At the PBE level, tetragonal Ga8Ni4Sc [I4/mmm, no. 139] shows a largest on-site spin moment of 0.000 Bohr magnetons.
At the PBE level, hexagonal BiScO3 [P63/mmc, no. 194] shows a mass per unit volume of 6.426 g/cm3, a mean nearest-neighbour distance of 2.250 angstrom, a unit-cell parameter a of 3.719 angstrom, a lattice parameter c of 13.02 angstrom and an average Bi-site bond length (5 nearest neighbors) of 2.241 angstrom.
At the PET-OMat-S (machine-learned potential) level, monoclinic SnSi2C3 [Cm, no. 8] shows a B_0 of 171 GPa.
At the PBE+U level, tetragonal CoAgSbF6 [P42nm, no. 102] shows a unit-cell parameter a of 5.325 angstrom and a lattice parameter c of 9.997 angstrom.
At the PBEsol level, orthorhombic Al4WTi [Amm2, no. 38] (+1% uniaxial strain along [001]) shows a near-Fermi-level density of states (DOS, window half-width ≈ 0.2 eV) of 0.613 states/eV per atom, a total energy per atom referenced to zero strain of 0.708 meV/atom and a stress along the uniaxial loading direction (positive for tension) of 1.336 GPa.
At the PBEsol level, orthorhombic PtCoSi2 [Pmc21, no. 26] (+1.5% biaxial strain in the (001) plane) shows a unit-cell parameter a of 3.424 angstrom, a unit-cell edge length b of 5.995 angstrom, a lattice parameter c of 5.216 angstrom, a mass per unit volume of 9.623 g/cm3, a mean nearest-neighbour distance of 2.308 angstrom and a shortest bond length from Si to its first coordination sphere of 2.278 angstrom.
At the SCAN level, trigonal MoW2 [P-3m1, no. 164] (-0.75% biaxial strain in the (0001) plane) shows a near-Fermi-level density of states (DOS, window half-width ≈ 0.2 eV) of 0.444 states/eV per atom and a mean magnitude of the group velocity on the Fermi surface of 8.566 10⁵ m/s.
According to r²SCAN, orthorhombic Cr2Cu3LiF12 [Cmmm, no. 65] has a net magnetization of 0.22 μB per atom.